La2BiO2 in I4/mmm was studied in the RPA on the bulk modulus (on r²SCAN's orbitals), where its random phase approximation (RPA) bulk modulus B equals 67.9 GPa.
Within the RPA on a reaction (on r²SCAN's orbitals), K3Ir2H9 in P63/mmc is found to have a RPA decomposition energy per H2 released of 0.27 eV per molecule.
C4H4N2 in Pnnm was studied in HSE, where its computed electronic band gap equals 3.89 eV.
Within r²SCAN, zinc-blende CdS in F-43m is found to have a modulus of rigidity (G) of 17 GPa and a Young's modulus of elasticity of 47 GPa. Experiment gives CdS (P63mc) a Young's modulus of 45 GPa. Experiment gives CdS (hexagonal, P63mc) a shear modulus of 15 GPa (polycrystal, 293 K).